Calculated properties

| Compound | Functional | Conduction band offset (second layer relative to the first layer) [eV] | Valence band offset (first layer relative to the second layer) [eV] | Calculated band gap E_g of the first layer [eV] | Calculated band gap E_g of the second layer [eV] |
|---|---|---|---|---|---|
| InAs0.875P0.125/InAs0.125P0.875 grown on InAs0.375P0.625(001) | HSE06 + SOC | 0.346 | 0.362 | 0.438 | 1.15 |